We ran WC on VTa3 [P4/mmm] and found that its density of states within about 0.2 eV of the Fermi energy is 1.543 states/eV per atom and its Fermi velocity averaged over the Fermi surface is 4.366 10⁵ m/s. We ran SCAN+rVV10 on NbV3O10 [Pm] (remark: doubtful) and found that its electron effective mass is 1.59 mₑ. We ran PBEsol on In2Te5 [I4/m] and found that its orientationally averaged effective hole mass (harmonic average) is 0.286 mₑ, its shear modulus (VRH average) is 15.24 GPa, its polycrystalline Young's modulus (Hill) is 36.45 GPa, its C11 is 43.01 GPa and its C12 is 4.02 GPa. We ran HSE06 on BaCd3O4 [Cmmm] and found that its maximum phonon frequency at Γ (simulation cell) is 553.5 cm^-1. We ran SCAN on AgInSnTe4 [I-4] and found that its theoretical bandgap energy is 0.81 eV. When NaHS [I4/m] is calculated with PBEsol+D3, the mean atomic volume is 15.9 Å³/atom. When ZrTiW2Si2 [P4mm] is calculated with r2SCAN (remark: without LO-TO splitting), the highest phonon wavenumber at q = 0 (without LO–TO splitting) is 398 cm^-1. When Pt3Pd2 [P-3m1] is calculated with r2SCAN, the mean atomic volume is 15.1 Å³/atom.